Calculated properties

trigonal TiVPb₂S₈ in P3̄m1 was studied in rVV10, where its volume equals 22.0 Å³/atom.